Simulation summary

Q: What does PBE give for a (11$\bar{2}$0)-oriented surface of LuGaO$_{3}$ (R3c, #161) (8.1 Å film)?
A: The calculated VBM–CBM gap is 2.41 eV.